DFT results

crystal & space group & case & method & result \\
\hline
K$_3$CuC$_4$N$_4$ & R3c, No. 161 & neutral point defect $\mathrm{Va_{C}}$ (3-fold site), 48-atom cell & DD-r2SCANH & calculated highest occupied to lowest unoccupied eigenvalue gap 5.704 eV; total spin magnetic moment of the cell 2 μ_B; maximum site-projected spin moment 1.336 μ_B \\
Zr$_{10}$In$_3$Bi$_3$ & P$\bar{6}$2m, No. 189 & neutral point defect $\mathrm{Va_{Zr}}$ (8-fold site), 32-atom cell & DFT-r2SCAN & average nearest-neighbor outward relaxation at the defect site -0.087 Å; maximum host-atom displacement Δr$_{max}$ 0.132 Å \\
Cu$_2$TlAlSe$_4$ & I$\bar{4}$2m, No. 121 & - & DFT-r2SCAN & unit-cell parameter a 5.780 Å; length of lattice vector c 11.29 Å \\
CsAg$_3$F$_6$ & P1, No. 1 & - & DFT-PBEsol & calculated widest band gap in the vicinity of the Fermi level 1.411 eV; calculated highest occupied to lowest unoccupied eigenvalue gap 0.000 eV \\
Sn$_2$Ag$_3$AuIn$_2$Bi$_2$ & P3m1, No. 156 & - & r2SCAN+D3(BJ)-ATM & ΔH$_f$ 0.14 eV per atom \\
orthorhombic perovskite lanthanum yttrium oxide(100) surface & - & 9.1 Å film & DFT-r2SCAN & E$_{surf}$ 1.13 J m-2 \\
Ti$_2$TaAl$_3$(010) surface & Cmmm, No. 65 & 11.9 Å film & HISS & calculated energy gap 0.00 eV \\
Pd$_3$NiS$_4$ & P4$_2$/m, No. 84 & - & DFT-HSE06 & calculated widest band gap in the vicinity of the Fermi level 1.051 eV; calculated highest occupied to lowest unoccupied eigenvalue gap 1.051 eV \\
MAX-phase Ti$_2$GaN & - & point defect $\mathrm{In_{Ti}}$, 2.78% In & DFT-r2SCAN & unit-cell parameter a 3.005 Å; length of lattice vector c 13.30 Å; average nearest-neighbor distance at the 3-coordinate dopant site 2.532 Å; volumetric strain based on volume per atom 0.891 % \\
CrAu$_5$ & Cmmm, No. 65 & neutral point defect $\mathrm{Cr_{Au}}$ (site 2 of 3), 24-atom cell & DFT-HSE06 & average DOS within approximately ±0.4 eV of the Fermi level 0.271 states/eV per atom; spin polarization near the Fermi level 1.11 %; total spin magnetic moment of the cell 4.594 μ_B; maximum site-projected spin moment 4.148 μ_B \\
SrGeF & - & (11$\bar{2}$0) surface slab, about 8 Å thick (on the ordered crystal's own axes), with Si for the outermost Ge & BLYP & E$_{vac}$ − E$_{CBM}$ 2.20 eV \\
Mg$_2$Cd$_2$HgTe$_5$ & C2, No. 5 & neutral point defect $\mathrm{Va_{Mg}}$, 30-atom cell, from the pure elements & MACE-MPA-0 (machine-learned potential) & formation energy 2.28 eV \\
TiIrO$_4$ & Pmn2$_1$, No. 31 & neutral point defect $\mathrm{Va_{Ir}}$, 48-atom cell, from the pure elements & SevenNet-0 (machine-learned potential) & formation energy 2.14 eV \\
ordered Ga$_{0.25}$Al$_{0.75}$Sb & Pm, No. 6 & point defect $\mathrm{Pb_{Ga}}$, 1 in 4 & DFT-r2SCAN & substitution energy E$_{sub}$ 1.17 eV \\
W$_2$V$_2$S$_5$Se$_3$ & P3m1, No. 156 & point defect $\mathrm{Ta_{W}}$ (site 2 of 2), 1 in 6 & PBEsol+DMFT & max. long-lived d moment (PM state) 0.591 μ_B; largest instantaneous d-shell moment m$_{inst}$ 1.863 μ_B \\
NbMoCr$_2$C$_2$(110) surface & P4mm, No. 99 & 4.3 Å film & DFT-PBEsol & E$_{vac}$ − E$_F$ 4.46 eV \\